Simulation summary

At the r2SCAN+rVV10 level, a surface Ir atom (bonded to 9 Ir, and to Br of the adsorbate; 1.2 Å below the adsorbate-free surface's top heavy atom; one of 5 alike) beside reacted TiBr4 (split into Br3Ti (on Ir and O) and Br (on Ir)) on (111) surface of iridium with 25% of its fcc hollows occupied by oxygen in a 2×2 superstructure (coverage 0.98 per nm²) (remark: other products may be lower) shows a length of the shortest iridium–iridium bond of 2.68 Å, a d_max(Ir–Ir) of 2.76 Å and an Ir–Br(ads) bond length of 2.54 Å.